Within HISS, H at an interstitial site next to Ti incorporated on the Hf sublattice (H_i–Ti_Hf) in monoclinic HfO2 (total magnetization (μB): 1 for q = 0, 0 for q = -1, metastable minimum for q = 0) (remark: one charge is never the lowest (negative U); a lower electronic state was found; such values missed their lab check) is found to have a Franck–Condon energy EFC in final charge state 0, from the ground-state geometry of initial charge state -1 of 3.90 eV and a Franck–Condon energy EFC in final charge state -1, from the ground-state geometry of initial charge state 0 of 2.23 eV.
Within r²SCAN ΔSCF on r²SCAN+rVV10 geometries, an O atom (in a molecule with no bond to the surface; bonded to H and C; donating an H bond to O) of intact adsorbed EtCOOH on Si(100)-(2×1), with one OH and one H on each dimer, and every OH on the same side of the row (coverage 0.85 per nm²) (remark: the surface is metastable, as it has a lower form; at best metastable, as a reacted form is lower) is found to have a binding energy Eb of the oxygen 1s level with respect to the vacuum level of the surface without adsorbates (calibrated to one measured line) of 538.06 eV.
Nickel impurity atoms dissolved in cubic Mo3Al [Pm-3n] (element-rich limits at μi = μi(pure element) or where a vacancy formation energy reaches zero, other compounds neglected) was studied in r²SCAN (remark: this method missed its lab check; this route is in doubt), where its equilibrium activation energy Q for diffusion via Mo vacancies in the Mo-rich limit, measured from its lowest-energy site equals 6.74 eV and its equilibrium activation energy Q for diffusion via Mo vacancies in the Al-rich limit, measured from its lowest-energy site equals 5.43 eV.
Si on C's site next to a vacancy of C in C [Fd-3m] (net spin 1 μB at charge +1 and 2 μB at charge 0) was studied in DD-r²SCAN (remark: such values missed their lab check), where its luminescence band width at 0 K for capture of an electron by the defect with charge +1 equals 0.19 eV.
the reaction ZrCpCl3* → ZrCl3* + (Cp)* on Al-terminated D023-ZrAl3(110) was studied in harmonic transition-state theory on r²SCAN+rVV10//rev-vdW-DF2 (remark: the same calculation in rev-vdW-DF2 missed its lab check on barriers; DFT didn't follow the whole path), where its log10 of the forward rate constant in s⁻¹ at 200 °C equals -1.4, its log10 of the forward rate constant in s⁻¹ at 300 °C equals 1.2, its log10 of the forward rate constant in s⁻¹ at 400 °C equals 3.1, its log10 of the reverse reaction rate per site in s⁻¹ at unit coverages and 300 °C equals 4.9 and its common logarithm of the reaction probability per molecule striking the surface from the gas at 300 °C equals -2.6.
Within DD-r²SCAN, H at an interstitial site next to a Si-site vacancy (H_i–V_Si) in 4H-SiC [P6_3mc] (hexagonal Si site, spin moment 2 μB in charge state -1 and 1 μB in charge state -2, metastable in charge state -2) (remark: the spin is unsure; such values missed their lab check) is found to have a Franck–Condon energy EFC in final charge state -1, from the ground-state geometry of initial charge state -2 of 0.35 eV, a Huang–Rhys factor in charge state -1, starting from the geometry of charge state -2 of 6.1, an effective harmonic phonon energy of the q = -1 potential energy curve in the -1/-2 configuration coordinate diagram of 49 meV, a Franck–Condon energy EFC in final charge state -2, from the ground-state geometry of initial charge state -1 of 0.41 eV, a Huang–Rhys factor in charge state -2, starting from the geometry of charge state -1 of 5.9 and an effective harmonic phonon energy of the q = -2 potential energy curve in the -1/-2 configuration coordinate diagram of 62 meV.
a free-standing (101) slab of polar orthorhombic (Pca21) ZrO2 with 8 cation layers (polar axis along c, 3 HF adsorbed on each surface per 37 Å² cell) was studied in one-shot HSE06 on r²SCAN+rVV10 orbitals and geometries (remark: not checked against measurements; includes the effect of the field from its faces' net charge; the bare film is only metastable; it may have no barrier to the lower form; only metastable), where its ΔE_ads per HF vs. the bare slab (exothermic if negative) equals -1.858 eV.
the surface reaction NH3_ads → NH2_ads + H_ads on Mo(321) with 2.7 × 10¹⁴ cm⁻² of preadsorbed CH2CHCH2 (in-plane cell area 1.11 nm²) was studied in harmonic transition-state theory on rev-vdW-DF2 (remark: this method missed its lab check on clean surfaces' barriers), where its log10 of the forward rate constant in s⁻¹ at 200 °C equals 7.5, its log10 of the forward rate constant in s⁻¹ at 300 °C equals 8.2, its log10 of the forward rate constant in s⁻¹ at 400 °C equals 8.8 and its log10 of the reverse reaction rate per site in s⁻¹ at unit coverages and 300 °C equals -3.2.